Simulation summary

C$_{18}$H$_{14}$O$_{2}$Se$_{2}$ [P$\bar{1}$, No. 2], (010) in-plane biaxial strain of +1.5%
functional: DD-r²SCANH
remark: doubtful: the k-mesh, or the interpolation on it, may be too coarse
calculated lowest direct bandgap: 1.667 eV

SiSe [P6$_{3}$mc, No. 186]
functional: HSE06
calculated lowest direct bandgap: 1.282 eV

LaBiAl$_{2}$O$_{6}$ [P$\bar{3}$m1, No. 164], at the lattice parameters of LaYAl$_{2}$O$_{6}$
functional: evGW0@r²SCAN
calculated lowest direct bandgap: 4.263 eV
median optical transition energy: 10.17 eV

α-Bi$_{2}$O$_{3}$
functional: GW (G0W0 from HSE06)
calculated lowest direct bandgap: 3.836 eV
lab value: Bi2O3 (β, tetragonal, P-421c): band gap = 2.58 eV

Cs$_{3}$AuGe$_{4}$ [Pmmn, No. 59]
functional: PBEsol
calculated lowest direct bandgap: 0.968 eV

Na2InBiI6 [R3], +1% biaxial strain in the (0001) plane
functional: B3PW91
calculated lowest direct bandgap: 2.718 eV

AgBC$_{4}$N$_{4}$ [P$\bar{4}$3m, No. 215], (001) in-plane biaxial strain of +1.6%
functional: PBEsol
calculated lowest direct bandgap: 4.162 eV

KRhSe$_{2}$ [R$\bar{3}$m, No. 166], uniaxial strain ε = -2% along [0001]
functional: HSE06
calculated lowest direct bandgap: 1.931 eV
strain-induced change in total energy: 1.835 meV per atom
uniaxial stress (+ tensile, − compressive): -1.248 GPa

Cs$_{2}$SeI$_{6}$ [Fm$\bar{3}$m, No. 225]
functional: N12
calculated lowest direct bandgap: 1.222 eV

LaAg$_{3}$Sb$_{2}$ [P$\bar{3}$m1, No. 164], shear strain of +3.38% between the [1$\bar{1}$00] and [11$\bar{2}$0] directions
functional: HSE06
remark: doubtful: the gap is so narrow that the bands may be crossed or inverted
calculated lowest direct bandgap: 0.737 eV

CaO$_{6}$Br$_{2}$ [C2/c, No. 15]
functional: DD-r²SCANH
calculated lowest direct bandgap: 7.353 eV

Fr2NaLiSe2 [P-4m2], +3% uniaxial strain along [100], other dimensions held
functional: sX-LDA
calculated lowest direct bandgap: 2.144 eV
median optical transition energy: 5.659 eV

monoclinic WO$_{3}$ [P2$_{1}$/c, No. 14], (010) in-plane biaxial strain of +1%
functional: HSE06
calculated lowest direct bandgap: 2.559 eV
lab value: unstrained WO3 (P21/c): smallest direct gap = 3.5 eV (direct optical gap, photoelectrochemical)

C$_{4}$H$_{6}$N$_{4}$O$_{3}$S$_{2}$ [P$\bar{1}$, No. 2], P = 4 GPa
functional: r²SCAN+D3(BJ)
calculated lowest direct bandgap: 3.408 eV

Lu$_{2}$Bi$_{4}$O$_{9}$ [C2/m, No. 12]
functional: HSE06
calculated lowest direct bandgap: 1.957 eV

Li$_{2}$SrPH [Cmcm, No. 63]
functional: HSEsol
calculated lowest direct bandgap: 2.383 eV

Na$_{2}$O [Fd$\bar{3}$m, No. 227], (111) in-plane biaxial strain of -2%
functional: r²SCAN0
calculated lowest direct bandgap: 3.213 eV
strain-induced change in total energy: 2.099 meV per atom
mean in-plane normal stress in the tension-positive convention: -0.427 GPa

ScAl$_{3}$BN$_{5}$ [Cm, No. 8], at the lattice parameters of GaAl$_{3}$BN$_{5}$
functional: SCAN
calculated lowest direct bandgap: 3.000 eV

C$_{4}$H$_{12}$Al$_{2}$B$_{12}$Cl$_{12}$ [P2$_{1}$/c, No. 14]
functional: DD-r²SCANH
calculated lowest direct bandgap: 6.185 eV

B2AsBi [R3m], -1% uniaxial strain along [11-20]
functional: HSE06
calculated lowest direct bandgap: 0.836 eV

RbTlSc$_{2}$Te$_{4}$ [P$\bar{6}$m2, No. 187]
functional: HSE06
calculated lowest direct bandgap: 1.965 eV
VRH shear modulus G: 19.49 GPa
aggregate Young's modulus Y (VRH): 48.91 GPa
C11: 58.04 GPa
C12: 20.53 GPa
C13: 20.20 GPa

Mg$_{2}$TiO$_{4}$ [Imma, No. 74], P = 16 GPa
functional: HSE06
calculated lowest direct bandgap: 5.258 eV

Ca$_{2}$CrN$_{3}$ [P$\bar{1}$, No. 2]
functional: HISS
calculated lowest direct bandgap: 2.716 eV

Na$_{3}$Ba$_{3}$As$_{2}$Bi [P$\bar{6}$2m, No. 189], P = 1.5 GPa
functional: GW (G0W0 from HSE06)
calculated lowest direct bandgap: 1.723 eV